Calculated properties

Crystal	Symmetry	Theory	Lowest optical phonon at the zone centre (negative if imaginary) [cm⁻¹]
RuBiK2O6	Fm-3m, No. 225	MACE-MPA-0 (machine-learned potential)	-55.28
MgZnS2	P-4m2	hybrid DFT (HSE06)	105.1